Simulation summary

DFT-LDA predicts that CdHgAsI (R3m) (-1% biaxial strain in the (0001) plane) has a lattice constant a of 4.394 Å, a lattice constant c of 22.39 Å, a density of 6.850 g/cm³, a mean distance to the nearest neighbour of 2.625 Å, a shortest distance from Cd to its first shell of neighbours of 2.517 Å and a longest distance from Cd to its first shell of neighbours of 2.517 Å.
r²SCAN+D3(BJ) predicts that 312 MAX phase Ti3C2Ge (at 3 GPa) has a volume of 11.9 Å³/atom.